- Ta3NbC2Se4 (space group Cm): rVV10 density of electronic states g(E) within roughly 0.4 eV on either side of the Fermi level 0.234 states/eV per atom, polycrystalline shear modulus in the Voigt-Reuss-Hill approximation 36.56 GPa, modulus of elasticity (Hill average) 92.99 GPa, highest Γ-point phonon frequency of the simulation cell 588.9 cm-1, energy relative to the composition-weighted average of Nb2CSe2 and Ta2CSe2 in their R-3m forms -2.433 meV atom⁻¹, νH 0.272
- LuPtP (lutetium platinum phosphide) (space group Amm2): DFT (PBEsol) density of electronic states g(E) within roughly 0.4 eV on either side of the Fermi level 0.371 states/eV per atom
- intermetallic TaAl2W6Ti3 (space group Imm2): r2SCAN meta-GGA density of electronic states g(E) within roughly 0.4 eV on either side of the Fermi level 0.751 states/eV per atom, highest Γ-point phonon frequency of the simulation cell 344.8 cm-1, energy relative to the composition-weighted average of TaW2Ti and AlW2Ti in their Imm2 forms 16.59 meV atom⁻¹
- antiperovskite Co3MgC: WC density of electronic states g(E) within roughly 0.4 eV on either side of the Fermi level 0.999 states/eV per atom, spin polarisation in the vicinity of the Fermi level -23.46 %, largest single-site spin moment (m_max) 0.293 μB
- TiSSe (space group P3m1): MS-B86bl density of electronic states g(E) within roughly 0.4 eV on either side of the Fermi level 0.368 states/eV per atom
- intermetallic La3Zn2Ga (space group P4/mmm): r2SCAN+SOC density of electronic states g(E) within roughly 0.4 eV on either side of the Fermi level 0.880 states/eV per atom
- In3S2 (space group C2/m): HSE06 hybrid DFT density of electronic states g(E) within roughly 0.4 eV on either side of the Fermi level 0.136 states/eV per atom
- rhombohedral perovskite PrAlO3: PBEsol+U (remark: doubtful: the run may have ended in a false, metastable or unconverged electronic or spin state) density of electronic states g(E) within roughly 0.4 eV on either side of the Fermi level 0.520 states/eV per atom, spin polarisation in the vicinity of the Fermi level 100 %, largest single-site spin moment (m_max) 1.960 μB
- intermetallic Y3CuPd2In3 (space group P-6): TM density of electronic states g(E) within roughly 0.4 eV on either side of the Fermi level 0.610 states/eV per atom, energy relative to the composition-weighted average of YCuIn and YPdIn in their P-62m forms 7.653 meV atom⁻¹
- ZrPtSe2Te2 (space group Pm): r2SCAN+D3(BJ) density of electronic states g(E) within roughly 0.4 eV on either side of the Fermi level 0.166 states/eV per atom
- Mo8Al3B (molybdenum aluminum boride) (space group P422): HSE06 hybrid DFT density of electronic states g(E) within roughly 0.4 eV on either side of the Fermi level 0.491 states/eV per atom, polycrystalline shear modulus in the Voigt-Reuss-Hill approximation 115.4 GPa, modulus of elasticity (Hill average) 296.4 GPa, elastic tensor component C11 349.7 GPa, elastic tensor component C12 181.7 GPa, elastic tensor component C13 158.0 GPa
- pyrite-type RuO2: r2SCAN meta-GGA density of electronic states g(E) within roughly 0.4 eV on either side of the Fermi level 0.518 states/eV per atom
- Ta6SeS (space group Pm-3): r2SCAN meta-GGA density of electronic states g(E) within roughly 0.4 eV on either side of the Fermi level 0.455 states/eV per atom, highest Γ-point phonon frequency of the simulation cell 253.1 cm-1
- Ni2Al3In (space group Pn-3m): DFT (PBEsol) (remark: doubtful) density of electronic states g(E) within roughly 0.4 eV on either side of the Fermi level 0.397 states/eV per atom
- CoInO4 (space group P21/c): r2SCAN meta-GGA density of electronic states g(E) within roughly 0.4 eV on either side of the Fermi level 0.339 states/eV per atom, spin polarisation in the vicinity of the Fermi level -92.16 %, highest Γ-point phonon frequency of the simulation cell 697.9 cm-1, largest single-site spin moment (m_max) 0.999 μB
- intermetallic LaAuAl (space group Imm2), same cell size and shape as LaZnAl: r2SCAN meta-GGA density of electronic states g(E) within roughly 0.4 eV on either side of the Fermi level 0.570 states/eV per atom, free-carrier plasma energy averaged over all directions 3.094 eV, (ρλ)_avg over directions 22.65 10⁻¹⁶ Ω m²
- HfTiTe6 (hafnium titanium telluride) (space group Pm): vdW-DF3-opt1 density of electronic states g(E) within roughly 0.4 eV on either side of the Fermi level 0.374 states/eV per atom, energy relative to the composition-weighted average of HfTe3 and TiTe3 in their P21/m forms 5.199 meV atom⁻¹
- intermetallic Ti6Nb2Pd3Pt (space group I4mm): GAM density of electronic states g(E) within roughly 0.4 eV on either side of the Fermi level 1.381 states/eV per atom
- Sn2MoSiO6 (space group R3): PBEsol+SOC density of electronic states g(E) within roughly 0.4 eV on either side of the Fermi level 0.324 states/eV per atom, largest single-site spin moment (m_max) 1.579 μB, magnitude of the largest atomic orbital magnetic moment 0.089 μB
- Ti4MoWC4 (titanium molybdenum tungsten carbide) (space group Pm): r2SCAN meta-GGA density of electronic states g(E) within roughly 0.4 eV on either side of the Fermi level 0.328 states/eV per atom, highest Γ-point phonon frequency of the simulation cell 711.0 cm-1, energy relative to the composition-weighted average of Ti2WC2 and Ti2MoC2 in their R3m forms -0.743 meV atom⁻¹
- Ga4PN3 (space group Pm-3m): r2SCAN meta-GGA density of electronic states g(E) within roughly 0.4 eV on either side of the Fermi level 0.276 states/eV per atom, highest Γ-point phonon frequency of the simulation cell 499.2 cm-1
- intermetallic TaNbCo6Al4 (space group I4/mmm), -1.5% biaxial strain parallel to (001): DFT (PBEsol) density of electronic states g(E) within roughly 0.4 eV on either side of the Fermi level 0.547 states/eV per atom, strain energy 6.281 meV atom⁻¹, avg. in-plane stress (+ = tension) -5.672 GPa
- intermetallic ZrCuAl (space group Imma): r2SCAN meta-GGA (remark: doubtful) density of electronic states g(E) within roughly 0.4 eV on either side of the Fermi level 0.553 states/eV per atom
- Nb3MoS8 (niobium molybdenum sulfide) (space group R3m), +1.5% biaxial strain parallel to (0001): rVV10 density of electronic states g(E) within roughly 0.4 eV on either side of the Fermi level 0.695 states/eV per atom, strain energy 6.065 meV atom⁻¹, avg. in-plane stress (+ = tension) 3.230 GPa